cuprous oxide [Pn-3m], (111) facet, d_slab = 7.3 Å by GGA-PBEsol -> CBM depth below vacuum 4.3 eV [observed: Cu2O (Pn-3m): electron affinity = 3.1 eV (approximate value)]
NbW [Cmme] by GGA-PBE -> density of states within about 0.2 eV of the Fermi energy 0.648 states/eV per atom
NbRuAl2 [I-4m2] by GGA-PBEsol -> cell parameter a 3.946 Å, lattice parameter c 7.683 Å, mass per unit volume 6.884 g/cm³, mean nearest-neighbor separation 2.753 Å, min. internuclear distance 2.753 Å
NiAs-type PtSn [P63/mmc], (10-10) surface, 7.1 Å film by WC (remark: doubtful: it includes the strain energy of another functional's geometry) -> γ_surf 1.1 J/m2
PdAu [P4/nmm] by revPBE -> mean Fermi speed 3.913 10⁵ m/s
ThCu2, (10-11) surface slab, ≈10 Å thick, Cu → Au substitution at the outermost Cu sites by r2SCAN+SOC -> density of states within about 0.2 eV of the Fermi energy 0.735 states/eV per atom
InGaNSb [R3m], (11-20) facet, d_slab = 9.7 Å by GGA-PBEsol -> mean nearest-neighbor separation 2.145 Å, slab thickness d between the centres of the outermost atoms 9.005 Å, min. internuclear distance 1.848 Å
zincblende cadmium sulfide [F-43m], (110) facet, d_slab = 16.8 Å by PW91 -> E_vac − E_VBM 6.1 eV [observed: CdS (phase not stated): ionisation energy = 6.7 eV (single crystal, (110) face, 1x1 surface)]
1T-hafnium disulfide [P-3m1], 2D form, 1 layer thick by r2SCAN+D3(BJ) -> cleaving energy 0.3 J/m2
aluminum nitride, C substituting for N, x_C = 12.5% by r²SCAN -> total spin magnetic moment of the cell 1 μ_B, highest spin moment of any atom 0.345 μ_B
C15b Laves phase CaMgNi4, neutral Ni-on-Mg antisite, 24-atom supercell by GGA-PBEsol -> density of states within about 0.4 eV of the Fermi energy 1.103 states/eV per atom
GdYN2 [P4/mmm] by PET-OMat-S (machine-learned potential) -> isotropic shear modulus μ (Hill approximation) 109.7 GPa, modulus of elasticity (Hill average) 264.2 GPa, stiffness matrix element C11 293.7 GPa, stiffness matrix element C12 76.82 GPa, stiffness matrix element C13 75.82 GPa, stiffness matrix element C33 297.7 GPa